Calculated properties

CO on a (2×2)-O overlayer at hcp hollows on Ru(0001), θ_O = 1/4 ML, coverage 0.99 × 10¹⁴ cm⁻², molecular state
functional: r²SCAN+rVV10
shortest bond from adsorbate C to surface Ru: 1.89 Å
maximum adsorption-induced C–O bond length change: 0.021 Å